DFT results

crystal & case & theory & remark & result \\
\hline
B_Si in TiSi2(111) (C54 phase, Si termination, depth 0.6 Å) & lattice constants ordered a < b < c & r2SCAN+rVV10 on rescaled rev-vdW-DF2 geometries & the same calculation in rev-vdW-DF2 missed its lab check on pure metals; the clean surface is partly reconstructed & formation energy of substitutional B at the Si site relative to BH3(g) − 3/2 H2(g) and Si(s) -0.19 eV; segregation energy E_seg with respect to the same type of site at a depth of 4.4 Å (negative if this site is favoured) -0.60 eV \\
Cu(110) with one top-layer Cu atom replaced by In & - & RPBE on rescaled rev-vdW-DF2 geometries & the same calculation in rev-vdW-DF2 missed its lab check on pure metals & formation energy of substitutional In at the Cu site relative to InH3(g) − 3/2 H2(g) and Cu(s) -2.39 eV; segregation energy E_seg with respect to the same type of site at a depth of 3.7 Å (negative if this site is favoured) -1.06 eV \\
Mg_Ir in IrSi(011) (Si-terminated, site depth 0.8 Å) & Mg relaxes to an off-site position, axes chosen so that b < a < c & BEEF-vdW on rescaled rev-vdW-DF2 geometries & the same calculation in rev-vdW-DF2 missed its lab check on pure metals & reaction energy ΔE for host + Mg(s) → Mg-substituted host + Ir(s) 0.36 eV; segregation energy E_seg with respect to the same type of site at a depth of 3.5 Å (negative if this site is favoured) -0.40 eV \\
Ru on Zr's site in amorphous Zr41Si11N48 & mean over sites & RPBE on r2SCAN geometries & not checked against measurements; a learned potential made the glass & substitutional energy with respect to bulk ruthenium and bulk zirconium 3.76 eV \\
C_Si defect 4.2 Å beneath the Si-terminated MnP-type RhSi(011) surface & b < a < c setting & BEEF-vdW on rescaled rev-vdW-DF2 geometries & the same calculation in rev-vdW-DF2 missed its lab check on pure metals & substitutional incorporation energy (C supplied by gaseous CH4 minus 2 H2, displaced Si going to crystalline Si) 5.05 eV \\
Ag on W's site in amorphous Ta40W35Si25 & mean over sites & r2SCAN meta-GGA & not checked against measurements; a learned potential made the glass; only 2 sites gave a value & substitutional energy with respect to bulk silver and bulk tungsten 1.15 eV \\
Mg_Co defect 0.9 Å beneath the Co/Si-terminated (100) surface of CoSi & optimized geometry has Mg off its nominal site & BEEF-vdW on rescaled rev-vdW-DF2 geometries & the same calculation in rev-vdW-DF2 missed its lab check on pure metals; the clean slab may be magnetic & energy to replace one cobalt atom with magnesium, using solid magnesium and ferromagnetic solid cobalt as reservoirs 0.76 eV \\
Cu in place of one Si atom 2.1 Å below the Ru/Si-terminated CsCl-type RuSi(110) surface & - & RPBE on rescaled rev-vdW-DF2 geometries & the same calculation in rev-vdW-DF2 missed its lab check on pure metals & reaction energy ΔE for host + Cu(s) → Cu-substituted host + Si(s) 1.59 eV; segregation energy E_seg with respect to the same type of site at a depth of 4.2 Å (negative if this site is favoured) 0.20 eV \\
Ag substituting for one Al atom at a depth of 2.3 Å in Al-terminated θ-CuAl2(001) & - & BEEF-vdW on rescaled rev-vdW-DF2 geometries & the same calculation in rev-vdW-DF2 missed its lab check on pure metals & reaction energy ΔE for host + Ag(s) → Ag-substituted host + Al(s) 0.54 eV; segregation energy E_seg with respect to the same type of site at a depth of 4.7 Å (negative if this site is favoured) 0.06 eV \\
substitutional As impurity at a lattice site 2.2 Å beneath the (110) surface of W & - & r2SCAN+rVV10 on rescaled rev-vdW-DF2 geometries & the same calculation in rev-vdW-DF2 missed its lab check on pure metals & formation energy of substitutional As at the W site relative to AsH3(g) − 3/2 H2(g) and W(s) 1.38 eV; segregation energy E_seg with respect to the same type of site at a depth of 4.4 Å (negative if this site is favoured) 0.20 eV \\
Ni-doped ferromagnetic Co(0001) (one Co site substituted, 4.0 Å below the surface) & - & BEEF-vdW on rescaled rev-vdW-DF2 geometries & the same calculation in rev-vdW-DF2 missed its lab check on pure metals & substitution energy (Ni taken from ferromagnetic solid Ni, Co returned to ferromagnetic solid Co) -0.03 eV \\
substitutional Ta impurity at a lattice site 2.1 Å beneath the (110) surface of Mo & - & BEEF-vdW on rescaled rev-vdW-DF2 geometries & the same calculation in rev-vdW-DF2 missed its lab check on pure metals & reaction energy ΔE for host + Ta(s) → Ta-substituted host + Mo(s) -0.51 eV; segregation energy E_seg with respect to the same type of site at a depth of 4.4 Å (negative if this site is favoured) 0.03 eV \\
Zn_Ta in TaSi2(10-12) (Si-terminated, site depth 4.2 Å) & - & BEEF-vdW on rescaled rev-vdW-DF2 geometries & the same calculation in rev-vdW-DF2 missed its lab check on pure metals & reaction energy ΔE for host + Zn(s) → Zn-substituted host + Ta(s) 3.75 eV \\
substitutional Cu impurity at a lattice site 1.2 Å beneath the (110) surface of Rh & - & BEEF-vdW on rescaled rev-vdW-DF2 geometries & the same calculation in rev-vdW-DF2 missed its lab check on pure metals & reaction energy ΔE for host + Cu(s) → Cu-substituted host + Rh(s) 0.15 eV; segregation energy E_seg with respect to the same type of site at a depth of 5.2 Å (negative if this site is favoured) -0.09 eV \\
Ag in place of one Al atom 5.5 Å below the Al-terminated γ-TiAl(110) surface & indices of the four-atom cell & rev-vdW-DF2 & this method missed its lab check on pure metals & reaction energy ΔE for host + Ag(s) → Ag-substituted host + Al(s) 0.87 eV \\
W_Ni defect 4.2 Å beneath the Al/Ni-terminated (110) surface of NiAl & - & r2SCAN+rVV10 on rescaled rev-vdW-DF2 geometries & the same calculation in rev-vdW-DF2 missed its lab check on pure metals & energy to replace one nickel atom with tungsten, using solid tungsten and ferromagnetic solid nickel as reservoirs 2.59 eV \\
Ni in place of one Co atom 3.8 Å below the Co/Si-terminated CoSi2(110) surface & - & BEEF-vdW on rescaled rev-vdW-DF2 geometries & the same calculation in rev-vdW-DF2 missed its lab check on pure metals & substitution energy (Ni taken from ferromagnetic solid Ni, Co returned to ferromagnetic solid Co) 0.05 eV \\
substitutional Ti impurity at a lattice site 4.6 Å beneath the (10-10) surface of Ru & - & rev-vdW-DF2 & this method missed its lab check on pure metals & reaction energy ΔE for host + Ti(s) → Ti-substituted host + Ru(s) -1.10 eV \\
O_Ti defect 5.1 Å beneath the Si/Ti-terminated (0001) surface of Ti5Si3 & optimized geometry has O off its nominal site & r2SCAN+rVV10 on rescaled rev-vdW-DF2 geometries & the same calculation in rev-vdW-DF2 missed its lab check on pure metals; the slab may have a lower magnetic state; metastable, as the impurity lies lower away from the site & substitution energy ΔE_sub (O reservoir: H2O gas minus H2, Ti reservoir: solid Ti) 0.20 eV \\
O_Ni defect 1.6 Å beneath the Ni/Si-terminated (010) surface of NiSi & O relaxes to an off-site position, axes chosen so that b < a < c & RPBE on rescaled rev-vdW-DF2 geometries & the same calculation in rev-vdW-DF2 missed its lab check on pure metals & E_sub (O vs. H2O(g) − H2(g), Ni vs. FM solid Ni) 0.57 eV; segregation energy E_seg with respect to the same type of site at a depth of 5.0 Å (negative if this site is favoured) -2.11 eV \\
Ag in place of one Al atom 1.1 Å below the Al-terminated Al3Ti(110) surface & - & RPBE on rescaled rev-vdW-DF2 geometries & the same calculation in rev-vdW-DF2 missed its lab check on pure metals & reaction energy ΔE for host + Ag(s) → Ag-substituted host + Al(s) 0.98 eV; segregation energy E_seg with respect to the same type of site at a depth of 4.0 Å (negative if this site is favoured) -0.44 eV \\
single Ga impurity on a lattice site in the uppermost plane of the stepped (211) surface of Ir & - & r2SCAN+rVV10 on rescaled rev-vdW-DF2 geometries & the same calculation in rev-vdW-DF2 missed its lab check on pure metals & formation energy of substitutional Ga at the Ir site relative to GaH3(g) − 3/2 H2(g) and Ir(s) -3.56 eV; segregation energy E_seg with respect to the same type of site at a depth of 4.6 Å (negative if this site is favoured) -1.68 eV \\
Ni_Mo in Mo3Si(110) (Si-terminated, site depth 4.1 Å) & - & r2SCAN+rVV10 on rescaled rev-vdW-DF2 geometries & the same calculation in rev-vdW-DF2 missed its lab check on pure metals & energy change on replacing one Mo with Ni (solid Mo and ferromagnetic solid Ni reservoirs) 1.29 eV \\
one germanium atom incorporated on the tungsten sublattice of tetragonal WSi2 at 1.2 Å below the silicon-terminated (112) face & optimized geometry has Ge off its nominal site & RPBE on rescaled rev-vdW-DF2 geometries & the same calculation in rev-vdW-DF2 missed its lab check on pure metals; a host atom moved far off its site; metastable, as the impurity lies lower away from the site & reaction energy ΔE for host + Ge(s) → Ge-substituted host + W(s) 2.58 eV; segregation energy E_seg with respect to the same type of site at a depth of 5.1 Å (negative if this site is favoured) -1.36 eV \\
P in place of one Si atom 4.5 Å below the Si-terminated hexagonal MoSi2(10-11) surface & - & rev-vdW-DF2 & this method missed its lab check on pure metals & formation energy of substitutional P at the Si site relative to PH3(g) − 3/2 H2(g) and Si(s) -0.08 eV \\
Ga in place of one Ni atom in the top plane of the ferromagnetic Ni(111) surface & - & RPBE on rescaled rev-vdW-DF2 geometries & the same calculation in rev-vdW-DF2 missed its lab check on pure metals & substitutional formation energy E_f (μ_Ga from gaseous GaH3 minus 3/2 H2, μ_Ni from ferromagnetic solid Ni) -2.57 eV; segregation energy E_seg with respect to the same type of site at a depth of 4.0 Å (negative if this site is favoured) -0.53 eV \\
Pd(111) with one top-layer Pd atom replaced by Cu & - & rev-vdW-DF2 & this method missed its lab check on pure metals & reaction energy ΔE for host + Cu(s) → Cu-substituted host + Pd(s) -0.18 eV; segregation energy E_seg with respect to the same type of site at a depth of 4.5 Å (negative if this site is favoured) 0.07 eV \\
Zn in place of one Si atom 4.6 Å below the Si-terminated NiSi2(111) surface & - & r2SCAN+rVV10 on rescaled rev-vdW-DF2 geometries & the same calculation in rev-vdW-DF2 missed its lab check on pure metals & reaction energy ΔE for host + Zn(s) → Zn-substituted host + Si(s) -0.41 eV \\
Br in place of one Al atom 1.1 Å below the Al-terminated Al3Ta(110) surface & Br relaxes off the site & RPBE on rescaled rev-vdW-DF2 geometries & the same calculation in rev-vdW-DF2 missed its lab check on pure metals; metastable, as the impurity lies lower away from the site & Br_Al defect formation energy with chemical potentials fixed by gas-phase HBr minus ½ H2 for Br and the elemental solid for Al 2.30 eV; segregation energy E_seg with respect to the same type of site at a depth of 4.0 Å (negative if this site is favoured) -2.19 eV \\
Co in place of one Ta atom 4.6 Å below the Ta(110) surface & - & BEEF-vdW on rescaled rev-vdW-DF2 geometries & the same calculation in rev-vdW-DF2 missed its lab check on pure metals; a lower magnetic state may have been missed & energy change on replacing one Ta with Co (solid Ta and ferromagnetic solid Co reservoirs) 0.00 eV \\
Ru in place of one Al atom 2.8 Å below the Al-terminated RuAl(100) surface & - & RPBE on rescaled rev-vdW-DF2 geometries & the same calculation in rev-vdW-DF2 missed its lab check on pure metals; magnetic, but relaxed without spin & reaction energy ΔE for host + Ru(s) → Ru-substituted host + Al(s) 2.24 eV \\
Al in place of one Ti atom 4.2 Å below the TiN(100) surface & - & RPBE on rescaled rev-vdW-DF2 geometries & the same calculation in rev-vdW-DF2 missed its lab check on pure metals & reaction energy ΔE for host + Al(s) → Al-substituted host + Ti(s) 1.58 eV \\